| crystal | space group | functional | remark | result |
|---|---|---|---|---|
| Cu₈Sn | I4/mmm | r2SCAN+D3(BJ) | doubtful | DOS within ~0.2 eV of EF 0.259 states/eV per atom |
| CsCuF₃ | P4/mbm | r2SCAN+rVV10 | - | total magnetic moment per atom 0.20 Bohr magnetons per atom |